DFT results

crystal & symmetry & theory & theoretical smallest direct gap [eV] \\
\hline
LiH$_2$OCl & #63 & HSE06@PBE & 7.084 \\